Simulation summary

Bi3Pd2Sr3 in Cmcm, no. 63; r2SCAN+rVV10, with independent particles; film's extinction coefficient k at 248 nm 1.93; film's refractive index n at 248 nm 1.77
Sn4LiSe8 in F-43m, no. 216; r2SCAN, with independent particles; film's extinction coefficient k at 248 nm 2.02; film's refractive index n at 248 nm 3.14
AsSe2 in P-3m1, no. 164; r2SCAN+rVV10, with independent particles; film's extinction coefficient k at 248 nm 3.55; film's refractive index n at 248 nm 1.74
hcp Ni in P63/mmc; r2SCAN, with independent particles; film's extinction coefficient k at 248 nm 1.53; film's refractive index n at 248 nm 1.33
spinel Co3S4; r2SCAN with the gap of HSE06, with independent particles; film's extinction coefficient k at 248 nm 1.88; film's refractive index n at 248 nm 2.51
FeDy6Te2 in P-62m, no. 189; r2SCAN+rVV10, with independent particles; film's extinction coefficient k at 248 nm 1.95; film's refractive index n at 248 nm 1.92
P8Te3 in R-3m, no. 166; r2SCAN+D4, with independent particles; film's extinction coefficient k at 248 nm 2.62; film's refractive index n at 248 nm 1.59
Ca2MnO4 in I41/acd; r2SCAN with the gap of HSE06, with independent particles; film's extinction coefficient k at 248 nm 1.29; film's refractive index n at 248 nm 2.43
SnRh2Mg in Fm-3m, no. 225; r2SCAN, with independent particles; film's extinction coefficient k at 248 nm 1.95; film's refractive index n at 248 nm 2.01
Zr5HfC5 in C2/m, no. 12; r2SCAN, with independent particles; film's extinction coefficient k at 248 nm 1.88; film's refractive index n at 248 nm 2.46
Bi10Ra8O27 in R-3, no. 148; r2SCAN, with independent particles; film's extinction coefficient k at 248 nm 0.98; film's refractive index n at 248 nm 1.98
Pd2SrAs2 in I4/mmm, no. 139; r2SCAN, with independent particles; film's extinction coefficient k at 248 nm 1.44; film's refractive index n at 248 nm 2.05
TiHfC2 in R-3m, no. 166; r2SCAN+rVV10, with independent particles; film's extinction coefficient k at 248 nm 2.08; film's refractive index n at 248 nm 2.40
In5La in P4/mmm, no. 123; r2SCAN, with independent particles; film's extinction coefficient k at 248 nm 2.48; film's refractive index n at 248 nm 0.87
AlHf3N in Cmcm, no. 63; r2SCAN, with independent particles; film's extinction coefficient k at 248 nm 1.91; film's refractive index n at 248 nm 1.98
fcc Pd; r2SCAN, with independent particles; film's extinction coefficient k at 248 nm 2.07; film's refractive index n at 248 nm 1.21